## tetragonal MgMn$_{2}$AlGe$_{2}$ [#99]
DFT-r2SCAN results
mean Mg Bader volume: 6.2 Å^3
mean Mn Bader volume: 13.7 Å^3
mean Al Bader volume: 11.9 Å^3
mean Ge Bader volume: 27.2 Å^3